First-principles data

Task: estimate the DFT-LDA result for GeSiC₂ (P-6m2) (uniaxially strained by -3% along [1-100]).
Answer: effective mass of electrons 0.42 mₑ

Q: What does GLLB-SC give for Rb₂HgO₂ (I4/mmm)?
A: The effective mass of electrons is 0.99 mₑ.

Q: What does DFT (PBE) give for Na3As-type Li₃P?
A: The effective mass of electrons is 0.30 mₑ.

Q: What does DFT-LDA give for rock-salt LiF (at 3 GPa)?
A: The effective mass of electrons is 0.94 mₑ.

Task: estimate the DFT (PBE) result for ScAlGaN3 (P3m1).
Answer: effective mass of electrons 0.47 mₑ

Task: estimate the RPBE+D3+SOC result for NaCl-type MgSe (+3% strain along [110], no Poisson relaxation).
Answer: effective mass of electrons 0.30 mₑ

Task: estimate the DFT (PBEsol) result for rutile HfO₂ (P4₂/mnm).
Answer: effective mass of electrons 0.72 mₑ

Q: What does DFT (PBEsol) give for cubic BAs (F-43m)?
A: The effective mass of electrons is 0.29 mₑ.

Q: What does DFT (PBEsol) give for cubic CsCdBr₃?
A: The effective mass of electrons is 0.14 mₑ.

Task: estimate the DFT (PBEsol) result for alpha-alane (AlH₃) (at 10 GPa).
Answer: effective mass of electrons 0.34 mₑ

Task: estimate the DFT (r2SCAN) result for CsRbH2 (P4/mmm).
Answer: effective mass of electrons 0.49 mₑ

Task: estimate the DFT (PBE) result for brucite MgH2O2 (P-3m1).
Answer: effective mass of electrons 0.44 mₑ